Calculated properties

PBEsol predicts that AlIrMnTa [No. 216] (+1.5% uniaxial strain along [111]) has a strain energy per atom of 3.160 meV atom⁻¹ and an axial stress under uniaxial loading (tensile positive) of 4.846 GPa. rev-vdW-DF2 predicts that Ga2Te3 (gallium(III) telluride) [No. 109] (+1.5% biaxial strain in the (001) plane, other dimensions held) has a strain energy per atom of 2.861 meV atom⁻¹ and a mean biaxial stress (tension positive) of 0.848 GPa. SevenNet-l3i5 (machine-learned potential) predicts that GaB4As3PSb [No. 1] (-0.8% uniaxial strain along [100]) has a strain energy per atom of 0.351 meV atom⁻¹ and an axial stress under uniaxial loading (tensile positive) of -0.899 GPa. PBEsol gives HgMgNa2F6 [No. 146] (+1% uniaxial strain along [1-100], other dimensions held) a strain energy per atom of 0.396 meV atom⁻¹ and an axial stress under uniaxial loading (tensile positive) of 0.941 GPa. PBEsol predicts that AgC2N3 (silver dicyanamide) [No. 62] (+2% biaxial strain in the (001) plane, other dimensions held) has a strain energy per atom of 0.623 meV atom⁻¹ and a mean biaxial stress (tension positive) of 0.255 GPa. CHGNet 0.3.0 (machine-learned potential) predicts that Ba2CuAu [P63/mmc] (+0.75% uniaxial strain along [1-100]) has a strain energy per atom of 0.137 meV atom⁻¹ and an axial stress under uniaxial loading (tensile positive) of 0.149 GPa. r2SCAN gives GaBAs2 [No. 160] (+0.5% biaxial strain in the (10-10) plane) a strain energy per atom of 0.596 meV atom⁻¹ and a mean biaxial stress (tension positive) of 1.120 GPa. MACE-MPA-0 (machine-learned potential) gives AlIn3PAs3 [No. 160] (+1.5% uniaxial strain along [1-100]) a strain energy per atom of 1.274 meV atom⁻¹ and an axial stress under uniaxial loading (tensile positive) of 1.010 GPa. optB88-vdW gives Bi2Ba2O2S3 [No. 12] (-2.25% biaxial strain in the (100) plane, other dimensions held) a strain energy per atom of 8.626 meV atom⁻¹ and a mean biaxial stress (tension positive) of -2.529 GPa. WC predicts that KNbO3 [Amm2] (+2.4% biaxial strain in the (001) plane) has a strain energy per atom of 15.20 meV atom⁻¹ and a mean biaxial stress (tension positive) of 7.610 GPa. SevenNet-0 (machine-learned potential) gives CrB-type YGe (+3.6% shear strain between [010] and [100]) a strain energy per atom of 2.402 meV atom⁻¹ and a stress in shear of 0.932 GPa. r2SCAN gives AuRbC2 [No. 123] (-1.5% uniaxial strain along [001]) a strain energy per atom of 7.563 meV atom⁻¹ and an axial stress under uniaxial loading (tensile positive) of -6.334 GPa. MACE-MPA-0 (machine-learned potential) predicts that Ge7Si3 [R3m] (+0.8% biaxial strain in the (11-20) plane) has a strain energy per atom of 1.386 meV atom⁻¹ and a mean biaxial stress (tension positive) of 1.225 GPa. r²SCAN+D3(BJ) gives Bi2O2Se (bismuth oxyselenide) [No. 139] (+0.5% uniaxial strain along [100]) a strain energy per atom of 0.181 meV atom⁻¹ and an axial stress under uniaxial loading (tensile positive) of 0.641 GPa. optB88-vdW predicts that AlGa2InSb4 [No. 111] (+2% biaxial strain in the (001) plane, other dimensions held) has a strain energy per atom of 7.222 meV atom⁻¹ and a mean biaxial stress (tension positive) of 1.738 GPa. PBEsol predicts that HgCd4SSe4 [No. 160] (-0.8% biaxial strain in the (0001) plane) has a strain energy per atom of 0.967 meV atom⁻¹ and a mean biaxial stress (tension positive) of -0.704 GPa. PBEsol gives SrSc2O4 (strontium scandate) [No. 40] (+1% biaxial strain in the (010) plane, other dimensions held) a strain energy per atom of 1.283 meV atom⁻¹ and a mean biaxial stress (tension positive) of 1.206 GPa. r2SCAN gives YAlO3 (yttrium orthoaluminate) [No. 167] (+2.4% biaxial strain in the (0001) plane) a strain energy per atom of 17.64 meV atom⁻¹ and a mean biaxial stress (tension positive) of 11.61 GPa. GFN1-xTB (tight binding) predicts that tetragonal silver cadmium iodide [No. 121] (+1.2% biaxial strain in the (100) plane) has a strain energy per atom of 0.482 meV atom⁻¹ and a mean biaxial stress (tension positive) of 0.170 GPa. r2SCAN predicts that GaInZn4O7 [No. 194] (+2.4% biaxial strain in the (0001) plane) has a strain energy per atom of 10.95 meV atom⁻¹ and a mean biaxial stress (tension positive) of 5.972 GPa. HSE06 gives CsCl-type iron monosilicide (+1% biaxial strain in the (110) plane) a strain energy per atom of 2.840 meV atom⁻¹ and a mean biaxial stress (tension positive) of 4.480 GPa. r2SCAN predicts that Hf2PbCaO6 [No. 44] (+3% biaxial strain in the (100) plane) (remark: doubtful: two programs disagree under PBEsol) has a strain energy per atom of 23.83 meV atom⁻¹. PET-OMat-S (machine-learned potential) gives Mo2IrSi3 [P4/mmm] (+3% biaxial strain in the (110) plane) a strain energy per atom of 18.69 meV atom⁻¹ and a mean biaxial stress (tension positive) of 6.439 GPa. vdW-DF3-opt2 predicts that ZrAl2 (zirconium dialuminide) [No. 191] (-3% uniaxial strain along [1-100]) (remark: doubtful) has a strain energy per atom of 9.140 meV atom⁻¹.